Formula & Space group & Functional & Result \\
\hline
Ag1 Ge4 La2 Pd3 & #115 & DFT-r2SCAN & resistivity × MFP, worst axis 22.3 ×10⁻¹⁶ Ω m² \\
TiVWCr & F-43m & DFT-r2SCAN & mean Bader atomic volume of titanium 10.2 Å^3; mean Bader atomic volume of vanadium 11.8 Å^3; mean Bader atomic volume of tungsten 21.7 Å^3; mean Bader atomic volume of chromium 13.6 Å^3 \\